Simulation summary

At the r²SCAN+rVV10 level, an adsorbed Pd6 cluster on the basal plane of monolayer 1T-HfS2 (lowest form found, unreacted with the surface) (remark: this method missed its lab check; a larger cell may hold a lower, longer shape; rests on an intact structure that is metastable against reacting with the surface) shows a ΔE of fission into supported clusters of size 4 and 2 of 0.00 eV.